- NaLa5S8 [I-4, #82]: DFT-HSE06 calculated minimum direct band gap 2.84 eV, calculated energy gap including spin-orbit interaction 2.79 eV
- Ba5GaI4 [I4/m]: r2SCAN+rVV10 volume 42.8 Å3/atom
- Ba3Fe2RuO9 [P-3m1, #164]: r2SCAN+U formation energy per atom -2.24 eV atom⁻¹
- Rb3Ba2UTe6 [C2/m, #12]: r2SCAN+rVV10 ⟨V_Bader⟩(Rb) 31.2 Å^3, ⟨V_Bader⟩(Ba) 29.7 Å^3, ⟨V_Bader⟩(U) 22.4 Å^3, ⟨V_Bader⟩(Te) 55.4 Å^3